DFT results

gaseous AlHMe, name: hydrido(methyl)aluminium by ωB97M-V without VV10//ωB97X-D3(BJ) (remark: not checked against measurements) => rotationally averaged electronic polarisability in the static limit 8.41 Å^3
one Ni atom on free-standing monolayer 1T-TiS2 with one S vacancy in the upper face by rev-vdW-DF2 on r²SCAN+rVV10 geometries (remark: the same calculation in r2SCAN+rVV10 missed its lab check) => E_b at the lowest-energy site, relative to the free atom (positive = bound) 4.84 eV, energy at the top of the pass-through barrier, relative to the atom far from the sheet -3.17 eV, energy of the most strongly bound site measured from the adatom state on the pristine sheet -0.06 eV, transition-state energy for passing through the sheet, relative to an adatom on the pristine sheet 1.60 eV